[optPBE-vdW] Pd4Au3Sn2 (space group C2/m), (001) surface, 8.4 Å film: computed band gap Eg = 0.0 eV
[LDA] ScOBr (space group Pmmn), sheet, 3 layers: effective mass of electrons = 1.00 mₑ
[r²SCAN] BaCuZn2 (space group R-3m), neutral Zn interstitial, 32-atom cell, from the pure elements: formation energy E_f = 0.2 eV
[r2SCANh] Bi2Sb4Se3Te6 (space group P3m1), Ti substituting for Bi (next to 6 Te), 1 in 6: total spin magnetic moment of the cell = 1 μ_B, max. atomic spin moment ms = 0.958 μ_B
[TASK] AlB5P5As (space group Pm), neutral vacant phosphorus site (VP) (site 2 of 5), 24-atom supercell (remark: doubtful: the cell, or its vacuum, may be too small for this result): computed largest eigenvalue gap in the neighborhood of the Fermi level = 0.437 eV
[GGA-PBEsol] ordered BeSiP0.5Sb0.5As (space group P1): formation energy per atom = -0.1 eV/atom
[TM] PtPS (space group P213): density of states within about 0.4 eV of the Fermi energy = 0.487 states/eV per atom
[r²SCAN] MgCd4SeTe4 (space group Cm): effective mass of electrons = 0.12 mₑ
[optB88-vdW] SnSc3O (space group P4/mbm), (100) facet, thickness t = 9.2 Å: workfunction = 2.0 eV
[GGA-PBEsol] Zr6Co3RuSn6 (space group P-6): volume = 19 Å3/atom
[GGA-PBEsol] CuAu5, (010) surface slab, thickness ≈ 8 Å, indexed as {11-20} in the underlying hexagonal cell, Li substituted for the outermost Au: mean nearest-neighbour distance = 2.564 Å, separation of the outermost nuclei along the surface normal = 7.012 Å, distance from a substituent to the closest unsubstituted atom of the slab = 2.530 Å
[r2SCAN+SOC] Y6N5F (space group C2/m): formation energy per atom = -2.1 eV/atom
[HSE] Al6Co5Ir (space group Cmmm), (010) facet, thickness t = 18.2 Å: computed band gap Eg = 0.0 eV
[r²SCAN] ordered HgS0.25Se0.5Te0.25 (space group P1), aluminum at the mercury position (AlHg) (next to 1 S, 1 Se and 2 Te), on 1 of 16 sublattice sites: lattice parameter a = 4.404 Å, cell parameter along the b axis = 7.583 Å, lattice constant c = 7.602 Å, doped-site bond distance d_avg, averaged over the 4 nearest neighbours = 2.497 Å, change in cell volume per atom = -0.407 %
[r²SCAN] Al5Zn2Sr (space group Immm), (010) facet, thickness t = 11.0 Å (remark: doubtful): density of states within about 0.2 eV of the Fermi energy = 0.291 states/eV per atom
[r²SCAN] ScCsS2 (space group R3m), neutral vacant sulfur site (VS) (site 1 of 2), 28-atom supercell: average nearest-neighbor outward relaxation at the defect site = 0.202 Å, maximum host-atom displacement = 0.203 Å
[HSE] CrTa4, (100) surface slab, t_film ≈ 7 Å, surface ∥ parent {210}_cubic, outermost Ta → V (remark: doubtful): max. atomic spin moment ms = 2.866 μ_B
[MGGAC] Ta4W4Mo3 (space group C2/m), (100) surface, 14.3 Å film: computed band gap Eg = 0.0 eV
[r²SCAN] NiPt4Ba2Ge3 (space group P-4m2), neutral nickel-on-germanium antisite (NiGe) (4-fold site), pure-element reservoirs, 30-atom supercell: formation energy E_f = 1.5 eV
[r²SCAN] AgScTe2 (space group P-421m), (001) facet, thickness t = 13.7 Å: computed band gap Eg = 1.1 eV
[r2SCAN+D3(BJ)] ordered W0.5Mo0.5SeTe (space group Cm): computed band gap Eg = 0.9 eV
[r²SCAN] MoCa2N3 (space group P-1): volume = 15 Å3/atom
[HSE] Ca2LuSbO6 (space group R-3), (11-20) surface, 8.6 Å film: E_surf = 1.3 J m⁻²
[rVV10] ZrTiSSe3 (space group P1): lattice parameter a = 3.668 Å, cell parameter along the b axis = 6.365 Å, lattice constant c = 7.152 Å, density = 4.761 g/cc, mean nearest-neighbour distance = 2.554 Å, average bond length from Ti to its 6 closest atoms = 2.570 Å
[PET-OMat-S (machine-learned potential)] NbMoSe3Te (space group P-3m1), S substituting for Se (site 3 of 3), 1 in 18 (remark: doubtful: it includes the strain energy of another functional's geometry): substitutional energy = -0.2 eV
[GGA-PBEsol] Ga4Sc3Ge2 (space group P-62m): volume = 17 Å3/atom
[SG4] NiRu2 (space group Cmcm), cobalt at the nickel position (CoNi), on 1 of 12 sublattice sites: density of states within about 0.4 eV of the Fermi energy = 1.097 states/eV per atom
[r²SCAN] Rb2CdSnTe4 (space group I-42m): direction-averaged hole mass mh (harmonic mean) = 0.758 mₑ
[GGA-PBEsol] ordered PbSn2S1.5Se1.5 (space group P2/m), (110) facet, thickness t = 7.2 Å: electron affinity (EA) = 4.5 eV
[mBEEF] TlGdTe2 (space group R-3m), (11-20) facet, thickness t = 8.8 Å: E_surf = 0.4 J m⁻²
[AM05] Ru2CoAg (space group P3m1) (remark: doubtful: it includes the strain energy of another functional's geometry): formation energy per atom = 0.3 eV/atom
[r²SCAN] VMo2O6 (space group P42/mnm), (001) facet, thickness t = 4.2 Å: max. atomic spin moment ms = 2.072 μ_B